{"compound": "free-standing (100) slab of nonpolar orthorhombic (Pbcn) ZrO2 with 6 cation layers", "system": "orientation referred to a 5.0 Å × 5.6 Å × 5.2 Å cell, in-plane strain ε_xx = ε_yy = -1.5%, uncovered faces", "method": "r2SCAN+rVV10", "remark": "not checked against measurements; the Pbcn crystal isn't quite a minimum; the film left that phase as it relaxed, and what it became depends on the search", "avg. bond length of surface O (CN = 2) [Å]": 1.98, "average Bader charge of 2-fold coordinated surface O [e]": -1.21, "avg. bond length of surface O (CN = 4) [Å]": 2.27, "average Bader charge of 4-fold coordinated surface O [e]": -1.39}